Calculated properties

Compound, Case, Theory, Remark, Hf-177 isotropic HFCC [MHz], Axial hyperfine constant b of hafnium-177 with A∥ = a + 2b [MHz]
m-HfO2, "Ru_Hf center, charge -1, spin 1/2, about C1 symmetry, nucleus: Hf with 7 O at 2.04 to 2.25 Å, 3.32 Å from the atom with the most spin", DFT-HSE06, hardly checked against measurements for such a metal; the isotropic part lacks core polarization, 10.4, 0.57